Compound & System & Theory & Ionization potential [eV] \\
\hline
InSe & isolated sheet, under an in-plane biaxial strain of +1.5% & LDA & 6.0 \\